Calculated properties

compound & case & functional & remark & initial-state part of BE(O 1s) − BE(substrate O 1s) [eV] \\
\hline
HfO$_{2}$(001) (monoclinic, fluorinated, bridging F: 7.6 nm⁻²) & O atom (bonded to O and 2 Hf of the surface) of adsorbed atomic O, adsorption density 0.95 nm⁻² & r2SCAN ΔSCF on r2SCAN+rVV10 geometries & its lab check passed, but had no case like this; one of several forms of this termination; the surface is metastable, as it has a lower form & 1.41 \\